Compound; Symmetry; System; Method; Remark; Ballistic electrical conductance per unit transverse length [G₀/nm]; Ballistic conductance normalised to cross-sectional area [×10¹⁵ S/m²]; Sharvin conductance per unit area relative to the bulk value; Electrical conductivity normalized to the bulk value for the same constant relaxation time
zirconium trialuminide; I4/mmm; freestanding 5.38-nm-thick (001)-oriented thin film, D023 structure, 37 atomic layers, both faces Al-terminated and cut 2.14 Å above the next Al/Zr layer, 300 K, current along [010]; PBEsol on rescaled r2SCAN geometries; not checked against measurements; 30.5; 0.440; 0.997; 0.937